Formula  Case  Theory  Remark  Quadrupole coupling C_Q of ⁶⁷Zn [MHz]
amorphous In-Zn-O with In:Zn = 1:5  Zn atom (bonded to 4 O; 2.22 Å from the defect) at interstitial H (charge +1; as a hydroxyl; nearest metals Zn at 2.2 Å, Zn at 2.4 Å, Zn at 2.5 Å, Zn at 2.6 Å and Zn at 3.0 Å)  LAK on r²SCAN geometries  such values missed their lab check; a learned potential made the glass; includes a lasting rearrangement of the glass  -22.0